Computed values

When the second intermediate in the aqueous cleavage of the Si-C bond of SiF3-CH2NH2 (a cluster model of a low-k film, as made or after a plasma) by OH⁻ (3 further explicit waters, etchant at 1 mol/L, associative path; at this point: adduct) is calculated with ωB97M-V/SMD//B3LYP-D4, the Wiberg bond index of the Si–C bond to the leaving group is 0.63, the IAO partial charge of the central Si is 1.83 e and the IAO atomic charge on the departing C atom is -0.57 e.
When interstitial F in wurtzite GaN (P63mc) (charge +1, no free-carrier scattering, 1e20 defects/cm³) is calculated with r²SCAN + T-matrix and Boltzmann transport (remark: this method missed its lab check on dopants that give free carriers; the defect's scattering is probably a little low; rough, as an atom is too loosely held to be harmonic; its structure depends on the supercell's size), the average phonon-defect scattering rate at 1 THz is 1.0 ns⁻¹, the average phonon-defect scattering rate at 1.5 THz is 16 ns⁻¹, the average phonon-defect scattering rate at 2 THz is 3.1 ns⁻¹, the average phonon-defect scattering rate at 3 THz is 54 ns⁻¹, the average phonon-defect scattering rate at 4 THz is 46 ns⁻¹ and the average phonon-defect scattering rate at 6 THz is 56 ns⁻¹.
When the point defect Cr(Ti) in tetragonal SrTiO3 (I4/mcm) (net spin moment: 0 μB for charge +2, 1 μB for charge +1) is calculated with DD-r²SCAN (remark: the same atoms are lower as another defect; a lower electronic state was found; depends on the cell's size; may include a distortion of the host itself; such values missed their lab check), the vertical emission energy for radiative electron capture at charge state +2 is 2.08 eV and the E_opt (vertical), hole photoionization to the valence band from charge +2 is 1.67 eV.
We ran HSE06 ΔSCF on r²SCAN geometries on an In atom (with a share of the trapped electrons; neighbours O at 2.06, 2.21, 2.22, 2.24 and 2.29 Å; nearest metal In at 3.03 Å; 2.75 Å from the defect) at interstitial H (charge -1; as a hydroxyl; nearest metals Zn at 2.5 Å, In at 2.6 Å, In at 2.8 Å, In at 2.9 Å and In at 3.3 Å) in a-InGaZnO (In:Ga:Zn = 10:1:1) (remark: not checked against measurements; a learned potential made the glass; it may ionize in a larger cell; metals trap two of the electrons, and in HSE06 such forms are almost never as stable as charge +1; without the cell's charged background, about 0.2 eV higher per unit of positive charge) and found that its indium 3d core-level binding energy minus its mean value in the film without defects is -0.44 eV.
When an In atom (with a share of the trapped electrons; neighbours O at 2.10, 2.18, 2.29, 2.35 and 2.39 Å; nearest metal In at 2.79 Å; 2.73 Å from the defect) at interstitial H (charge -1; as a hydroxyl; nearest metals Ga at 2.3 Å, Ga at 2.6 Å, In at 2.6 Å, Ga at 2.7 Å and In at 2.7 Å) in amorphous oxide of In and Ga in the atomic ratio 1:1 is calculated with r²SCAN (remark: a learned potential made the glass; metals trap two of the electrons, and in HSE06 such forms are almost never as stable as charge +1; includes a lasting rearrangement of the glass), the change in atomic-sphere s occupancy Δns (same atom, with the defect minus without) is 0.07.
When antipolar orthorhombic Pbca HfO2 with cation fractions of 6.25% yttrium and 6.25% tantalum (in-plane lattice fixed to the polar phase's (001) plane at -2% biaxial strain, most stable orientation of this phase, one Hf28Y2Ta2O64 special quasirandom structure) is calculated with r²SCAN+rVV10, the average effective coordination number of O is 3.4 and the average bond length of O is 2.130 Å.
We ran RPBE//r²SCAN+rVV10 on the ligand transfer Cl* + Zn(CH3)2 → CH3* + ZnCl(CH3), which hands CH3 to a top Hf atom (originally bonded to 4 O and 3 Cl) on Cl-covered monoclinic HfO2(-111), 9.2 Cl atoms/nm² (1.31 nm² surface cell) (remark: r2SCAN+rVV10 missed its lab check on barriers; a far lower form of the product probably exists; includes the strain of a crowded layer) and found that its Ea,rev (from the adsorbed products) is 0.15 eV.
We ran r²SCAN+rVV10 on a free-standing (110)-cut membrane of rutile-structured TiO2 (P42/mnm) comprising 6 cationic layers (2×1 cell, bare, doped with 2 N for O and 1 O vacancy per 38 Å² cell, dopants in the middle layers) (remark: not checked against measurements) and found that its nitrogen doping energy ΔE for film + NH3 → doped film + H2O is 2.984 eV per N and its magnitude of the change in the vacuum-level step ΔE_vac due to doping is 0.20 eV.
When strontium-doped tetragonal Hf0.5Zr0.5O2 (P42/nmc), 3.12% of cation sites, with O vacancies on 1.56% (compensating) plus 1.56% (uncompensated) of O sites (zero stress, one Zr16Hf15SrO62 special quasirandom structure (SQS)) is calculated with r²SCAN+rVV10 (remark: the tetragonal cell is distorted, and is tetragonal only on average), the calculated density is 8.083 g/cm^3 and the effective polar-mode frequency is 251 cm-1.
We ran HSE06//r²SCAN+rVV10 on the reaction O(surface) + 2 HCl(g) → 2 Cl(surface) + H2O(g) on initially bare Cu2O(111), after replacing 0.8 O per nm² by 2 Cl each (1.24 nm² cell) (remark: not checked against measurements; a rebuilt layer, which a real surface needn't reach) and found that its cumulative average reaction energy up to this coverage, starting from zero is -2.41 eV.
When the reaction Hf-O + CH3OH → Hf-OCH3 + H-O of one molecule with one Hf-O bond in amorphous HfSiO4 (lowest found in a search over such bonds) is calculated with rev-vdW-DF2 on r²SCAN+rVV10 geometries (remark: the same calculation in r2SCAN+rVV10 missed its lab check on reaction energies; a learned potential made the glass; the search is unsure in glasses with a metal; the attacked bond doesn't fully break), the product-state energy with the free molecule plus empty glass as the zero of energy (negative = more stable) is -1.20 eV.
We ran PW6B95-D3(BJ)//ωB97X-D3(BJ) on the precursor complex in the gas-phase ligand metathesis of Sc(C2H5)2Br with Zn(C2H5)2 giving Sc(C2H5)3 and Zn(C2H5)Br (singlet state) (remark: not checked against measurements) and found that its enthalpy relative to the separated reactants at 298 K is -114.1 kJ mol⁻¹.
When the first transition state in the aqueous cleavage of the Si-Si bond of SiF3-Si(GeH3)3 (a cluster model of SiGe) by water (3 further explicit waters, in pure water, associative path; at this point: Si-O forms and H transfer) is calculated with B3LYP-D4/C-PCM, the Si-Si bond distance (bond to the leaving group) is 2.343 Å, the imaginary frequency magnitude is 208 cm-1, the internuclear distance of the nascent Si–O bond is 2.248 Å and the angle between the incoming and leaving groups at the reaction center is 178 °.
We ran r²SCAN+rVV10 on a single H2O molecule on freestanding single-layer h-BN with a 13-atom pore of the three rings around one B, its 9 edge atoms each terminated by one H (in the physisorbed state) and found that its theoretical Eg at Γ (92-atom periodic sheet) is 4.80 eV.
We ran r²SCAN ΔSCF on an O atom (of a hydroxyl; neighbours Ga at 1.97 Å (which has 5 O), Ga at 2.09 Å (5 O), Ga at 2.25 Å (5 O); H at 0.964 Å; 0.96 Å from the defect) at interstitial H (charge -1; as a hydroxyl; nearest metals Ga at 2.6 Å, Ga at 2.6 Å, Ga at 2.8 Å, Ga at 2.8 Å and In at 3.0 Å) in amorphous oxide of In and Ga in the atomic ratio 1:5 (remark: a learned potential made the glass; the structure isn't a minimum in HSE06; metals trap two of the electrons, and in HSE06 such forms are almost never as stable as charge +1; includes a lasting rearrangement of the glass; without the cell's charged background, about 0.2 eV higher per unit of positive charge) and found that its oxygen 1s core-level binding energy minus its mean value in the film without defects is 1.52 eV.
We ran HSE06 on a nearest-neighbor Sb(Si)–S(Si) pair in diamond cubic Si (Fd-3m) (charge 0, spin 1/2, about C3v symmetry, nucleus: Si with 4 Si at 2.36 to 2.37 Å, 5.87 Å from the atom with the most spin, mean of 6 alike) (remark: the cell is far too small for this state) and found that its integrated spin magnetization in the atom's Voronoi volume is 0.008 electrons, its PAW-sphere s spin population of the atom is 0.002 electrons and its Np↑ − Np↓ in the atom's PAW sphere is 0.001 electrons.
When BP (F-43m) with Ge on 6.25% of the B sites (2.7×10²¹ cm⁻³) (periodic array of neutral dopants, at the undoped r2SCAN lattice, no spin-orbit coupling) is calculated with r²SCAN (remark: not checked against measurements), the ratio of free-electron concentration to dopant concentration is 1.
We ran RPBE//rev-vdW-DF2 on the reaction Ni(CH2CHCH2)(Cp)* → Ni(CH2CCH2)(Cp)* + H* on Ni-terminated δ-Ni2Si(100) (axes b < a < c) precovered with 22.9 Ni per nm² (surface cell area 1.05 nm²) (remark: the program warned about an electronic state) and found that its transition-state energy referenced to the vapor-phase reactant is -0.50 eV and its coverage-induced shift of the transition-state energy from its clean-surface value, both relative to the gas phase is -0.89 eV.
When H2F3⁻-mediated Si–N bond breaking in the Si(NHSiH3)(NH2)2-NHSiH3 cluster model of silicon nitride in water (3 added explicit waters, c(etchant) = 1 mol/L, along the associative path) is calculated with PBE0-D3(BJ)/SMD//B3LYP-D4 (remark: this method missed its lab check; the change with temperature is unreliable; probably overstates the barrier, as another protonated group would leave first; ωB97M-V's Si-N barriers are far below those from measured etch rates), the log10 k (Eyring, per bond, k in s⁻¹, 80 °C, 1 M etchant) is 5.9.
When a bilayer of HfSSe (Se-Hf-S from the bottom) on HfSe2 in AbC AbC stacking (sites lettered from the bottom, anions in capitals, strained to a common lattice) is calculated with optB86b-vdW (remark: not checked against measurements), the electrostatic potential difference (vacuum above minus vacuum below) is 30.5 mV, the in-plane rigid-layer mode frequency is 16.1 cm-1 and the ω_LBM (rigid layers) is 29.0 cm-1.
We ran G0W0@ωB97X-D3(BJ)//ωB97X-D3(BJ) on gaseous GeF3(OH) (name: trifluoro(hydroxy)germane) (remark: not checked against measurements) and found that its ionisation energy of occupied level 8, counted from the highest, degenerate levels grouped is 21.1 eV, its ionisation energy of occupied level 9, counted from the highest, degenerate levels grouped is 32.8 eV and its ionisation energy of occupied level 10, counted from the highest, degenerate levels grouped is 37.6 eV.
We ran r²SCAN on S on C's site next to interstitial N in 4H-SiC (P63mc) (4H polytype, charge -1, on the C site with 4 Si at 1.88 to 1.90 Å, atom: S with 4 Si at 2.08 to 2.28 Å and 1 N at 2.36 Å, part of the defect) and found that its QTAIM atomic charge of S in the ground state is -1.57 e.
When an H atom (neighbours Zn at 1.61 Å (which has 3 O), Zn at 1.66 Å (3 O); nearest O at 2.54 and 2.55 Å) at an O vacancy holding one H (charge 0; as H on metal; the missing O was bonded to 2 In and 2 Zn; nearest metals Zn at 1.8 Å, Zn at 2.1 Å, In at 2.5 Å, In at 2.8 Å and In at 3.1 Å) in amorphous oxide of In and Zn in the atomic ratio 2:1 is calculated with LAK on r²SCAN geometries (remark: a learned potential made the glass; it may ionize in a larger cell; this form is never the stable one in HSE06), the integrated s spin density within the atom's PAW sphere is 0.009 electrons.
We ran r²SCAN-D4/SMD//B3LYP-D4 on the Si-H bond of Si(OSiH3)(SiH3)2-H, a cluster model of silicon's native oxide, cleaved in water by HF2⁻ with NH4⁺ (with 3 extra water molecules treated explicitly, 1 mol L⁻¹ preassembled etchant, via an associative pathway) (remark: this method missed its lab check) and found that its activation free energy at 25 °C (largest rise from the reactants or any earlier minimum) is 52.5 kJ mol⁻¹ and its log10 of the pseudo-first-order Eyring rate constant per bond in s⁻¹ at 25 °C and 1 mol/L preassociated etchant is 3.6.
We ran r²SCAN molecular dynamics on one impact of a neutral 25 eV H atom on bare amorphous Al2O3 (incident along the normal, on a line that passes 0.79 Å from O 0.6 Å below the top and 0.88 Å from Al 1.2 Å below the top, slab at 0 K, at the moment of the greatest force on the projectile) (remark: one trajectory, not a mean; a learned potential made the glass) and found that its F_projectile is 33.4 eV/Å, its projectile distance to the closest aluminum atom is 0.95 Å and its instantaneous projectile kinetic energy is 12.93 eV.
When a Zn atom (neighbours O at 1.88, 1.93 and 1.99 Å; nearest metal Zn at 2.73 Å; 3.28 Å from the defect) at an O vacancy (charge +2; the missing O was bonded to 2 Ga and 1 Zn; nearest metals Ga at 1.8 Å, Zn at 1.9 Å, Ga at 2.7 Å, In at 3.1 Å and Zn at 3.1 Å) in a-InGaZnO (In:Ga:Zn = 1:3:6) is calculated with LAK ΔSCF on r²SCAN geometries (remark: not checked against measurements; a learned potential made the glass; without the cell's charged background, about 0.2 eV higher per unit of positive charge), the zinc 2p core-level binding energy minus its mean value in the film without defects is 1.01 eV.
We ran PBE0-D3(BJ) on r²SCAN+rVV10 geometries on the reaction Zr-O + NH3 → Zr-NH2 + H-O of one molecule with one Zr-O bond in non-crystalline Zr2Al2O7 (scissile Zr–O bond of 2.03 Å, picked for low TS and product energy, attacked Zr bound to 7 O, leaving O bound to 1 Al and 2 Zr at angles of 104° and 129° to the bond) (remark: not checked against measurements; a learned potential made the glass; other bonds change too; the search is unsure in glasses with a metal) and found that its energy of the pre-reaction complex relative to the gas-phase molecule and the bare glass is -0.43 eV.
We ran HSE06 on Ni on La's site in hexagonal La2O3 (P-3m1) (charge -2, spin 1/2, about C1 symmetry, nucleus: Ni with 3 O at 1.94 to 2.10 Å and 2 La at 3.00 to 3.02 Å, part of the defect and with the most spin) and found that its integrated spin magnetization in the atom's Voronoi volume is 0.967 electrons, its PAW-sphere s spin population of the atom is 0.008 electrons, its Np↑ − Np↓ in the atom's PAW sphere is 0.007 electrons and its atomic d spin population ρd (PAW sphere) is 0.944 electrons.
When a Si atom (bonded to 4 O at 1.58 to 1.62 Å; 3.8 Å from the defect's centre; 3.3 Å into the amorphous SiO2 from the other interface) at interstitial C (charge +2; 3.9 Å into the amorphous SiO2 from the interface) in a stack of SiO2 on 4H-SiC(11-20) is calculated with PBEsol ΔSCF on HSE06 geometries (remark: atoms' shifts narrowly missed their lab check; one small model of the interface; includes a wider rearrangement of the stack; not converged with the cell's size; the frozen core made Si's shifts 12% too large in test molecules; includes this model's interface dipole), the Si 2p CLS vs. the mean BE inside defect-free 4H-SiC is 2.46 eV, the Si 2p ΔBE (initial-state part, ref. mean BE inside 4H-SiC without the defect) is 1.01 eV and the final-state contribution to the Si 2p core-level shift relative to the mean line inside defect-free 4H-SiC is 1.45 eV.
We ran PBEsol on HSE06 geometries on the point defect Ru(Ga) in cubic GaP (charge -1, spin 1, about C3v symmetry, nucleus: Ru with 4 P at 2.27 to 2.32 Å, part of the defect and with the most spin) (remark: the ground state is unsure) and found that its integrated spin magnetization in the atom's Voronoi volume is 0.878 electrons.
When an O atom (bonded to 2 In and 1 Ga; 3.40 Å from the defect) at interstitial H (charge +1; as a hydroxyl; nearest metals In at 2.4 Å, In at 2.4 Å, In at 2.7 Å, Ga at 2.7 Å and Ga at 2.9 Å) in amorphous In-Ga oxide (In:Ga = 2:1) is calculated with r²SCAN (remark: such values missed their lab check; a learned potential made the glass), the oxygen-17 quadrupolar coupling C_Q is 5.11 MHz and the asymmetry parameter of the nuclear quadrupole interaction is 0.59.
When gaseous Hf(OMe)4(SMe2) (name: (dimethyl sulfide)tetramethoxohafnium) is calculated with ωB97M-V//ωB97X-D3(BJ) (remark: not checked against measurements; spin-contaminated), the vertical detachment energy (VDE) of the anion as a loosely bound fragment complex is 3.82 eV.